DFT results

1. an O vacancy near the interface of nitrided SiO2 on the polar faces of 4H-SiC, 5.4 Å into the amorphous SiO2 from interface 2, the C face, (000-1), of 4H-SiC against nitrided SiO2, at a site bonded to 2 Si: r²SCAN (remark: one site in one model; the carrier is trapped on other atoms nearby; its rebonding leaves an atom further out short of a bond; the same calculation in HSE06 missed its lab check) trap energy ET − EV for the +1/0 transition, with EV of 4H-SiC 1.17 eV